Relaxed structures from a DFT study of CHCHCHCCHCH adsorbed on Rh(100)

They can include metastable forms and reference structures, such as a clean host or a free molecule. Learned potentials proposed many of the starting structures, and made any amorphous part.

A slab (C6H5Rh80), relaxed in rev-vdW-DF2 with the first 48 atoms held:
91
Lattice="10.7803 0 0 0 10.7803 0 0 0 22.5" pbc="T T F"
Rh 0 0 6
Rh 2.695 0 6
Rh 5.39 0 6
Rh 8.085 0 6
Rh 0 2.695 6
Rh 2.695 2.695 6
Rh 5.39 2.695 6
Rh 8.085 2.695 6
Rh 0 5.39 6
Rh 2.695 5.39 6
Rh 5.39 5.39 6
Rh 8.085 5.39 6
Rh 0 8.085 6
Rh 2.695 8.085 6
Rh 5.39 8.085 6
Rh 8.085 8.085 6
Rh 1.347 1.347 7.906
Rh 4.043 1.347 7.906
Rh 6.738 1.347 7.906
Rh 9.433 1.347 7.906
Rh 1.347 4.043 7.906
Rh 4.043 4.043 7.906
Rh 6.738 4.043 7.906
Rh 9.433 4.043 7.906
Rh 1.347 6.738 7.906
Rh 4.043 6.738 7.906
Rh 6.738 6.738 7.906
Rh 9.433 6.738 7.906
Rh 1.347 9.433 7.906
Rh 4.043 9.433 7.906
Rh 6.738 9.433 7.906
Rh 9.433 9.433 7.906
Rh 0 0 9.811
Rh 2.695 0 9.811
Rh 5.39 0 9.811
Rh 8.085 0 9.811
Rh 0 2.695 9.811
Rh 2.695 2.695 9.811
Rh 5.39 2.695 9.811
Rh 8.085 2.695 9.811
Rh 0 5.39 9.811
Rh 2.695 5.39 9.811
Rh 5.39 5.39 9.811
Rh 8.085 5.39 9.811
Rh 0 8.085 9.811
Rh 2.695 8.085 9.811
Rh 5.39 8.085 9.811
Rh 8.085 8.085 9.811
Rh 1.341 1.347 11.732
Rh 4.037 1.343 11.727
Rh 6.735 1.348 11.747
Rh 9.425 1.333 11.739
Rh 1.354 4.037 11.728
Rh 4.055 4.019 11.739
Rh 6.743 4.045 11.731
Rh 9.442 4.046 11.714
Rh 1.351 6.74 11.728
Rh 4.044 6.737 11.726
Rh 6.74 6.736 11.74
Rh 9.43 6.753 11.733
Rh 1.348 9.43 11.732
Rh 4.041 9.435 11.729
Rh 6.737 9.43 11.746
Rh 9.425 9.434 11.736
Rh 2.682 0 13.549
Rh 0.007 5.388 13.548
Rh 2.694 5.389 13.549
Rh 5.37 5.388 13.529
Rh 8.113 5.378 13.53
Rh 0.014 -0.001 13.553
Rh 2.687 2.693 13.554
Rh 8.109 2.724 13.619
Rh 10.766 2.7 13.551
Rh 0.017 8.082 13.553
Rh 2.712 8.08 13.554
Rh 5.372 8.074 13.633
Rh 5.32 10.754 13.614
Rh 8.158 0.016 13.683
Rh 5.345 2.717 13.676
Rh 8.149 8.062 13.684
C 6.595 0.223 15.092
C 6.826 2.729 15.156
C 6.636 7.807 15.15
C 6.156 1.535 15.539
H 6.549 6.829 15.652
C 7.574 8.711 15.728
C 7.55 10.16 15.719
H 6.804 3.583 15.847
H 5.469 1.553 16.396
H 8.264 8.289 16.471
H 8.192 10.633 16.474

A slab (C6H5Rh80), relaxed in rev-vdW-DF2 with the first 48 atoms held:
91
Lattice="10.7803 0 0 0 10.7803 0 0 0 22.5" pbc="T T F"
Rh 0 0 6
Rh 2.695 0 6
Rh 5.39 0 6
Rh 8.085 0 6
Rh 0 2.695 6
Rh 2.695 2.695 6
Rh 5.39 2.695 6
Rh 8.085 2.695 6
Rh 0 5.39 6
Rh 2.695 5.39 6
Rh 5.39 5.39 6
Rh 8.085 5.39 6
Rh 0 8.085 6
Rh 2.695 8.085 6
Rh 5.39 8.085 6
Rh 8.085 8.085 6
Rh 1.347 1.347 7.906
Rh 4.043 1.347 7.906
Rh 6.738 1.347 7.906
Rh 9.433 1.347 7.906
Rh 1.347 4.043 7.906
Rh 4.043 4.043 7.906
Rh 6.738 4.043 7.906
Rh 9.433 4.043 7.906
Rh 1.347 6.738 7.906
Rh 4.043 6.738 7.906
Rh 6.738 6.738 7.906
Rh 9.433 6.738 7.906
Rh 1.347 9.433 7.906
Rh 4.043 9.433 7.906
Rh 6.738 9.433 7.906
Rh 9.433 9.433 7.906
Rh 0 0 9.811
Rh 2.695 0 9.811
Rh 5.39 0 9.811
Rh 8.085 0 9.811
Rh 0 2.695 9.811
Rh 2.695 2.695 9.811
Rh 5.39 2.695 9.811
Rh 8.085 2.695 9.811
Rh 0 5.39 9.811
Rh 2.695 5.39 9.811
Rh 5.39 5.39 9.811
Rh 8.085 5.39 9.811
Rh 0 8.085 9.811
Rh 2.695 8.085 9.811
Rh 5.39 8.085 9.811
Rh 8.085 8.085 9.811
Rh 1.329 1.347 11.739
Rh 4.037 1.351 11.724
Rh 1.355 4.034 11.732
Rh 4.06 4.034 11.746
Rh 9.438 4.035 11.723
Rh 6.743 4.053 11.743
Rh 1.362 6.736 11.721
Rh 4.051 6.748 11.739
Rh 6.728 6.742 11.725
Rh 9.456 6.725 11.7
Rh 1.338 9.437 11.731
Rh 4.033 9.426 11.723
Rh 9.433 9.446 11.726
Rh 6.734 9.451 11.74
Rh 9.405 1.324 11.754
Rh 6.741 1.357 11.75
Rh 0.011 5.39 13.545
Rh 8.113 5.421 13.526
Rh 0.02 8.073 13.534
Rh 8.125 8.073 13.527
Rh 2.658 10.778 13.541
Rh 5.277 0.026 13.587
Rh 2.691 2.695 13.555
Rh 8.129 2.724 13.62
Rh 10.768 2.691 13.555
Rh 2.701 5.394 13.551
Rh 5.385 5.428 13.55
Rh 2.699 8.081 13.557
Rh 10.749 10.774 13.567
Rh 5.359 2.755 13.691
Rh 5.445 8.124 13.661
Rh 8.048 10.772 13.933
C 6.48 0.506 15.186
C 6.881 2.978 15.156
C 7.841 9.105 15.173
C 6.425 8.882 15.53
C 6.158 1.848 15.614
C 5.734 10.142 15.652
H 6.89 3.893 15.762
H 8.61 8.976 15.953
H 6.175 8.071 16.227
H 4.848 10.243 16.289
H 5.47 1.949 16.468

A slab (C6H5Rh80), relaxed in rev-vdW-DF2 with the first 48 atoms held:
91
Lattice="10.7803 0 0 0 10.7803 0 0 0 22.5" pbc="T T F"
Rh 0 0 6
Rh 2.695 0 6
Rh 5.39 0 6
Rh 8.085 0 6
Rh 0 2.695 6
Rh 2.695 2.695 6
Rh 5.39 2.695 6
Rh 8.085 2.695 6
Rh 0 5.39 6
Rh 2.695 5.39 6
Rh 5.39 5.39 6
Rh 8.085 5.39 6
Rh 0 8.085 6
Rh 2.695 8.085 6
Rh 5.39 8.085 6
Rh 8.085 8.085 6
Rh 1.347 1.347 7.906
Rh 4.043 1.347 7.906
Rh 6.738 1.347 7.906
Rh 9.433 1.347 7.906
Rh 1.347 4.043 7.906
Rh 4.043 4.043 7.906
Rh 6.738 4.043 7.906
Rh 9.433 4.043 7.906
Rh 1.347 6.738 7.906
Rh 4.043 6.738 7.906
Rh 6.738 6.738 7.906
Rh 9.433 6.738 7.906
Rh 1.347 9.433 7.906
Rh 4.043 9.433 7.906
Rh 6.738 9.433 7.906
Rh 9.433 9.433 7.906
Rh 0 0 9.811
Rh 2.695 0 9.811
Rh 5.39 0 9.811
Rh 8.085 0 9.811
Rh 0 2.695 9.811
Rh 2.695 2.695 9.811
Rh 5.39 2.695 9.811
Rh 8.085 2.695 9.811
Rh 0 5.39 9.811
Rh 2.695 5.39 9.811
Rh 5.39 5.39 9.811
Rh 8.085 5.39 9.811
Rh 0 8.085 9.811
Rh 2.695 8.085 9.811
Rh 5.39 8.085 9.811
Rh 8.085 8.085 9.811
Rh 4.028 1.346 11.721
Rh 6.715 1.335 11.701
Rh 1.339 1.358 11.739
Rh 9.443 1.353 11.725
Rh 1.357 4.036 11.723
Rh 4.052 4.047 11.731
Rh 6.738 4.056 11.727
Rh 9.437 4.061 11.74
Rh 1.353 6.742 11.723
Rh 4.061 6.737 11.739
Rh 9.429 6.747 11.75
Rh 1.33 9.424 11.746
Rh 4.035 9.424 11.731
Rh 6.733 9.426 11.722
Rh 9.427 9.444 11.743
Rh 6.765 6.714 11.753
Rh 5.379 0.001 13.545
Rh 8.058 0.031 13.526
Rh 5.37 2.683 13.534
Rh 8.046 2.683 13.528
Rh 2.732 5.388 13.541
Rh 0.006 0.038 13.55
Rh 2.689 0.004 13.551
Rh 2.691 2.691 13.556
Rh 0.113 5.417 13.586
Rh 5.421 5.385 13.567
Rh 2.699 8.085 13.555
Rh 5.402 8.081 13.555
Rh 8.042 8.115 13.62
Rh 10.725 2.736 13.662
Rh 0.031 8.145 13.691
Rh 8.122 5.383 13.932
C 8.331 3.718 15.173
C 9.691 5.901 15.185
C 9.288 8.372 15.155
C 9.747 3.497 15.531
C 10.012 7.243 15.614
C 10.437 4.758 15.651
H 9.28 9.288 15.76
H 7.562 3.589 15.954
H 10 2.686 16.228
H 0.542 4.861 16.29
H 10.699 7.345 16.468

A slab (C6H5Rh80), relaxed in rev-vdW-DF2 with the first 48 atoms held:
91
Lattice="10.7803 0 0 0 10.7803 0 0 0 22.5" pbc="T T F"
Rh 0 0 6
Rh 2.695 0 6
Rh 5.39 0 6
Rh 8.085 0 6
Rh 0 2.695 6
Rh 2.695 2.695 6
Rh 5.39 2.695 6
Rh 8.085 2.695 6
Rh 0 5.39 6
Rh 2.695 5.39 6
Rh 5.39 5.39 6
Rh 8.085 5.39 6
Rh 0 8.085 6
Rh 2.695 8.085 6
Rh 5.39 8.085 6
Rh 8.085 8.085 6
Rh 1.347 1.347 7.906
Rh 4.043 1.347 7.906
Rh 6.738 1.347 7.906
Rh 9.433 1.347 7.906
Rh 1.347 4.043 7.906
Rh 4.043 4.043 7.906
Rh 6.738 4.043 7.906
Rh 9.433 4.043 7.906
Rh 1.347 6.738 7.906
Rh 4.043 6.738 7.906
Rh 6.738 6.738 7.906
Rh 9.433 6.738 7.906
Rh 1.347 9.433 7.906
Rh 4.043 9.433 7.906
Rh 6.738 9.433 7.906
Rh 9.433 9.433 7.906
Rh 0 0 9.811
Rh 2.695 0 9.811
Rh 5.39 0 9.811
Rh 8.085 0 9.811
Rh 0 2.695 9.811
Rh 2.695 2.695 9.811
Rh 5.39 2.695 9.811
Rh 8.085 2.695 9.811
Rh 0 5.39 9.811
Rh 2.695 5.39 9.811
Rh 5.39 5.39 9.811
Rh 8.085 5.39 9.811
Rh 0 8.085 9.811
Rh 2.695 8.085 9.811
Rh 5.39 8.085 9.811
Rh 8.085 8.085 9.811
Rh 1.366 1.345 11.727
Rh 4.053 1.346 11.724
Rh 9.449 1.345 11.745
Rh 6.753 1.35 11.737
Rh 4.027 4.05 11.725
Rh 9.44 4.044 11.732
Rh 6.727 4.063 11.707
Rh 1.338 6.722 11.737
Rh 4.039 6.733 11.73
Rh 6.74 6.748 11.732
Rh 9.436 6.737 11.743
Rh 1.349 9.425 11.718
Rh 4.053 9.433 11.724
Rh 6.757 9.45 11.747
Rh 9.425 9.434 11.735
Rh 1.323 4.023 11.754
Rh 2.734 2.709 13.541
Rh 5.371 2.703 13.536
Rh 7.973 2.723 13.546
Rh 5.38 5.397 13.548
Rh 0.009 8.07 13.544
Rh 2.697 8.073 13.547
Rh 2.747 10.754 13.543
Rh 5.407 0.003 13.559
Rh 2.672 5.396 13.558
Rh 8.05 5.421 13.622
Rh 5.395 8.092 13.551
Rh 8.082 8.11 13.557
Rh 0.051 10.692 13.618
Rh 8.141 0.057 13.679
Rh 10.748 5.347 13.678
Rh 0.107 2.661 13.794
C 0.615 1.183 15.127
C 9.297 2.616 15.056
C 9.383 5.12 15.173
C 8.997 1.251 15.522
H 1.592 1.121 15.631
C 8.811 3.86 15.564
C 10.237 0.508 15.654
H 9.358 5.931 15.916
H 8.186 1.083 16.244
H 8.102 3.846 16.406
H 10.305 10.448 16.351
